r2SCAN+rVV10 predicts that rock-salt PbTe has a density of 8.13 g/cm³, an energy above competing phases of -282 meV/atom and a cohesive energy of 3.29 eV/atom. Experimentally, it has a density of 8.164 g/cm³ (cubic, 298 K) and a cohesive energy of 465 kJ/mol (heats of formation).
DFT-r2SCAN predicts that MnOs (space group P-6m2) has a density of 14.87 g/cm³, an energy above competing phases of 115 meV/atom, a cohesive energy of 5.63 eV/atom and a states at Fermi level of 0.75 per eV per atom.
DFT-r2SCAN predicts that NaGaSn₂N₄ (space group I-42m) has a density of 5.69 g/cm³, an energy above competing phases of 116 meV/atom and a cohesive energy of 3.81 eV/atom.
DFT-r2SCAN predicts that EuCu3Fe4O12 (space group Im-3) has a density of 6.46 g/cm³, an energy above competing phases of -10 meV/atom, a cohesive energy of 4.84 eV/atom and a states at Fermi level of 0.32 per eV per atom.
r2SCAN+rVV10 predicts that CoNb3S6 (space group P6322) has a density of 5.12 g/cm³, an energy above competing phases of -13 meV/atom, a cohesive energy of 5.58 eV/atom and a states at Fermi level of 0.37 per eV per atom. In experiments on CoNb3S6 (P6322), the density is 5.14 g/cm³ (X-ray).
DFT-r2SCAN predicts that HfNb₆Mo₂ (space group C2/m) has a density of 9.61 g/cm³, an energy above competing phases of 13 meV/atom, a cohesive energy of 6.30 eV/atom and a states at Fermi level of 1.07 per eV per atom.
DFT-r2SCAN predicts that olivine-type MgAl₂S₄ has a density of 2.55 g/cm³, an energy above competing phases of -31 meV/atom and a cohesive energy of 4.36 eV/atom.
DFT-r2SCAN gives KUO3 (space group Pm-3m) a density of 6.77 g/cm³, an energy above competing phases of -68 meV/atom and a cohesive energy of 6.17 eV/atom.